Calculated properties

[a mean-field microkinetic model on r2SCAN+rVV10//rev-vdW-DF2 (worse than guessing on published processes)] thermal ALD of HfSi on Si-terminated HfSi(210) (axes b < c < a) from Hf(N(CH3)2)3Cp, then Si2Cl6, then H2, doses: 10 Pa for 2 s then 100 Pa for 10 s then 100 Pa for 10 s, with 5 s purges (remark: this model missed its lab check; the model has no sink for the precursor's carbon, so any that stays limits growth; some by-products' volatility is assumed; no growth of HfSi, with solid C favoured; that may be false, as this functional puts deposition too far uphill; not yet steady): net growth per cycle of hafnium at a deposition temperature of 200 °C = 0.00 atoms/nm², net growth per cycle of silicon at a deposition temperature of 200 °C = 0.00 atoms/nm²